{"formula": "triclinic Y16BiMo15O48", "sg": "P-1, #2", "xc": "r2SCAN+U", "G [GPa]": 69, "modulus of elasticity in tension [GPa]": 184}
{"formula": "rhombohedral Sr3EuRhO6", "sg": "R-3c, #167", "xc": "r2SCAN", "G [GPa]": 63, "modulus of elasticity in tension [GPa]": 159}
{"formula": "Cd2Tl5", "sg": "I4/mmm", "xc": "r2SCAN+rVV10", "G [GPa]": 7, "modulus of elasticity in tension [GPa]": 19}
{"formula": "monoclinic CaPdSi", "sg": "P2_1/c, #14", "xc": "r2SCAN", "G [GPa]": 35, "modulus of elasticity in tension [GPa]": 90}
{"formula": "HfZr2C2", "sg": "C2/c", "xc": "r2SCAN", "G [GPa]": 117, "modulus of elasticity in tension [GPa]": 285}
{"formula": "orthorhombic CaNi2O3(O2)", "sg": "Pmmn, #59", "xc": "r2SCAN", "G [GPa]": 40, "modulus of elasticity in tension [GPa]": 105}
{"formula": "monoclinic Cu8Ge3", "sg": "C2/m, #12", "xc": "PBEsol", "G [GPa]": 43, "modulus of elasticity in tension [GPa]": 118}
{"formula": "monoclinic CaLaMnNbO6", "sg": "Pc, #7", "xc": "r2SCAN+U", "G [GPa]": 65, "modulus of elasticity in tension [GPa]": 171}